Computed values

| Formula | Symmetry | Theory | Result |
|---|---|---|---|
| MoPt$_2$ | Fd$\bar{3}$m, no. 227 | r²SCAN | ρ 16.86 g/cm^3; ⟨d$_{NN}$⟩ 2.716 Å; lattice parameter a 7.263 Å; avg. NN distance at the Pt site (6 neighbors) 2.568 Å |
| Pb$_2$Nb$_2$O$_7$ | C2/m, no. 12 | r²SCAN | ρ 7.064 g/cm^3; ⟨d$_{NN}$⟩ 1.941 Å; lattice parameter a 8.059 Å; unit-cell edge length b 7.573 Å; lattice constant c 5.509 Å; lattice parameter β (conventional cell) 95.23 ° |